Calculated properties

We ran HSE06 on the Ti-Sc pair (TiHf–ScHf) in polar orthorhombic hafnium oxide in Pca2_1 (charge 0, spin 1/2, about C1 symmetry, nucleus: Hf with 7 O at 2.02 to 2.30 Å, 2.3 Å from the atom with the most spin) (remark: hardly checked against measurements for such a metal; a lower, rearranged state exists; the electron may be partly the host's own; the isotropic part lacks core polarization) and found that its principal ¹⁷⁷Hf hyperfine value (smallest in size) is -12.3 MHz, its principal ¹⁷⁷Hf hyperfine value (middle in size) is -13.1 MHz and its principal ¹⁷⁷Hf hyperfine value (largest in size) is -14.4 MHz.